{"formula": "amorphous ternary oxide containing gallium and zinc in a mole ratio of 1 to 1", "case": "Ga atom (bonded to 4 O at 1.80 to 1.88 Å) (the lower in coupling of 2 such), defect-free quenched configuration #6", "xc": "HSE06 on r2SCAN geometries", "remark": "such values missed their lab check; a learned potential made the glass", "⁷¹Ga quadrupole coupling constant (C_Q) [MHz]": -15.4}
{"formula": "clean AlN(10-10) slab", "case": "C atom (in C2H6N; bonded to 3 H and N; C-N 1.46 Å) of reacted W(NtBu)2(NMe2)2 (split into C10H24N3W (on Al and N) and C2H6N (on Al)), areal coverage of 0.59 per square nanometer", "xc": "PBEsol ΔSCF on r2SCAN+rVV10 geometries", "remark": "its lab check passed, but had no case like this; other products may be lower", "C 1s binding energy (referenced to the vacuum level of the adsorbate-free surface, calibrated to one measured line) [eV]": 289.83}